[rev-vdW-DF2] CrNiAs2Se6 (#5), at 4 GPa: longest Ni bond length in the first coordination shell = 2.410 angstrom, volumetric strain = -8.036 %
[r2SCAN] Ni8GeSi7 (Pm), -1.5% biaxial strain in the (100) plane: longest Ni bond length in the first coordination shell = 2.809 angstrom, perpendicular strain ε_⊥ along the (100) normal = 1.354 %
[LDA] AgAuNi4Sn4 (#6), uniaxial strain ∥ [010]: -2.4%: longest Ni bond length in the first coordination shell = 2.862 angstrom, mean transverse normal strain = 0.908 %
[PBE] FePtAuNi (#47): longest Ni bond length in the first coordination shell = 2.767 angstrom